First-principles data

2H-MoS2 [P63/mmc], Se on S's site next to a vacancy of S, 2H polytype, at the measured lattice, charge 0, atom: Se with 3 Mo at 2.51 to 2.55 Å and 3 S at 3.10 to 3.21 Å, part of the defect / HSE06 ΔSCF on r2SCAN geometries (remark: such values missed their lab check, which had only other elements) / core-level Se 3d binding-energy shift (relative to Se on S's site at charge 0) -0.02 eV
zinc-blende InP [F-43m], P on In's site next to Se on P's site, charge +1, atom: Se with 3 In at 2.61 to 2.62 Å and 1 P at 3.12 Å, part of the defect / r2SCAN ΔSCF (remark: such values missed their lab check, which had only other elements; one k-point can split like atoms by about 0.3 eV) / core-level Se 3d binding-energy shift (relative to Se on P's site at charge +1) -0.83 eV / initial-state part of the Se 3d shift (relative to Se on P's site at charge +1) -0.89 eV / final-state (screening) part of the Se 3d shift (relative to Se on P's site at charge +1) 0.06 eV
2H-WSe2, Re substituting for W, 2H polytype, at the measured lattice, charge -1, atom: Se with 2 W at 2.52 to 2.56 Å and 1 Re at 2.55 Å, 2.5 Å from the defect / PBEsol ΔSCF on r2SCAN geometries (remark: such values missed their lab check, which had only other elements) / core-level Se 3d binding-energy shift (relative to the perfect crystal) -0.39 eV
zinc-blende ZnSe [F-43m], Al on Zn's site next to Li on Zn's site, charge 0, atom: Se with 1 Al at 2.37 Å, 2 Zn at 2.46 Å and 1 Li at 2.51 Å, 2.4 Å from the defect / r2SCAN ΔSCF (remark: such values missed their lab check, which had only other elements) / core-level Se 3d binding-energy shift (relative to the perfect crystal) 0.06 eV / initial-state part of the Se 3d shift (relative to the perfect crystal) -0.10 eV / final-state (screening) part of the Se 3d shift (relative to the perfect crystal) 0.16 eV
amorphous HfO2 on monolayer WSe2, Se atom (bonded to 3 W at 2.50 Å; 3.5 Å from the defect's centre; 1.4 Å into the monolayer WSe2 from the other interface) at a Se vacancy (charge -1; spin moment 1 μB; 1.6 Å into the monolayer WSe2 from the interface) in a stack / PBEsol ΔSCF on HSE06+D3(BJ) geometries (remark: atoms' shifts narrowly missed their lab check; one small model of the interface; the mean of any spin-split line) / core-level Se 3d binding-energy shift (relative to the same atom without the defect) -0.46 eV